{"formula": "Rh2Ti", "sg": "#65", "xc": "HISS", "computed energy band gap [eV]": 0.00}
{"formula": "Pt8Ta", "sg": "#139", "xc": "GFN1-xTB (tight binding)", "remark": "without LO-TO splitting", "highest Γ-point phonon frequency [cm-1]": 155}
{"formula": "Mo2TaTi", "sg": "#225", "xc": "DFT (PBEsol)", "unit-cell edge length a [angstrom]": 6.322, "mass per unit volume [g/cm3]": 11.06, "avg. NN distance rNN [angstrom]": 2.737}
{"formula": "AgMnO2", "sg": "#12", "xc": "DFT (PBEsol)", "remark": "not the ground state", "N(E) within ~0.2 eV of EF [states/eV per atom]": 0.185, "average band velocity magnitude at EF [10⁵ m/s]": 2.180, "electron spin polarization in an energy window around EF [%]": 18.97, "maximum atom-resolved spin moment [μB]": 3.309}
{"formula": "Zr4Rh4Bi3Sb", "sg": "P-43m", "xc": "DFT (LDA)", "cell volume per atom [A^3/atom]": 21.0}
{"formula": "Cd3HgSe6Zn2", "sg": "#8", "xc": "r2SCAN+SOC", "E_form [eV atom⁻¹]": -0.70}
{"formula": "BaSrAuAs", "sg": "F-43m", "xc": "DFT (PBEsol)", "average electron effective mass [m₀]": 0.12}
{"formula": "CoNb2Pd3", "sg": "#5", "xc": "DFT (PBEsol)", "E_form [eV atom⁻¹]": -0.30}
{"formula": "ZrPd6Pt2", "sg": "Immm", "xc": "EAM (force field)", "polycrystalline shear wave velocity [km s⁻¹]": 1.698, "θD from the mean sound velocity [K]": 229.0}
{"formula": "AlWN3", "sg": "P21/m", "xc": "DFT (PBEsol)", "static k value": 14.4}
{"formula": "Ga3O8ScZn2", "sg": "#166", "xc": "rSCAN", "remark": "doubtful: it includes the strain energy of another functional's geometry", "E_form [eV atom⁻¹]": -2.30}
{"formula": "B2BaRh3", "sg": "#191", "case": "+2% biaxial strain in the (0001) plane", "xc": "DFT (r2SCAN)", "N(E) within ~0.2 eV of EF [states/eV per atom]": 0.275, "strain-induced change in total energy [meV per atom]": 13.20, "average in-plane stress (tensile positive) [GPa]": 7.381}
{"formula": "ZrTa", "sg": "P4/nmm", "case": "on the lattice of ZrMo", "xc": "rev-vdW-DF2", "N(E) within ~0.2 eV of EF [states/eV per atom]": 1.269, "average band velocity magnitude at EF [10⁵ m/s]": 4.308}
{"formula": "SSn6Te5", "sg": "#164", "case": "at 4 GPa", "xc": "hybrid DFT (HSE06)", "cell volume per atom [A^3/atom]": 28.4}
{"formula": "Ir2NiZr", "sg": "#123", "xc": "r2SCAN+rVV10", "E_form [eV atom⁻¹]": -0.66}
{"formula": "C5GeSi4", "sg": "#119", "xc": "GFN1-xTB (tight binding)", "remark": "without LO-TO splitting", "highest Γ-point phonon frequency [cm-1]": 754}